Computed values

formula; system; method; remark; result
bond-breaking step that turns adsorbed SiI3 into adsorbed SiI2 plus iodine adatom on Si/Ti-terminated Ti5Si3(0001); -; optB88-vdW//rev-vdW-DF2; "the same calculation in rev-vdW-DF2 missed its lab check; the program warned about an electronic state; the barrier may be far too high, as the path may not begin at the reactant's lowest pose; no saddle, as the path falls straight to the products; further bonds break past the saddle"; energy of the highest point on the proposed path relative to the adsorbed reactant 0.32 eV
dissociation of adsorbed Al(CH3)2Cl into adsorbed Al(CH3)Cl and CH3 on the Al-terminated RuAl(100) surface precovered with 14.9 aluminum atoms per nm²; 1.07 nm² of surface per periodic cell; r2SCAN+rVV10//rev-vdW-DF2; "the same calculation in rev-vdW-DF2 missed its lab check on clean surfaces' barriers; the barrier may be too high, as the path starts above the reactants' lowest state; the layer is metastable; no saddle was found on the path"; "energy of the highest point on the proposed path relative to the adsorbed reactant 0.27 eV; E_max of the proposed path vs. gas-phase reactant -1.14 eV; highest energy along the proposed pathway minus the clean-surface value, both relative to the gas phase -0.38 eV"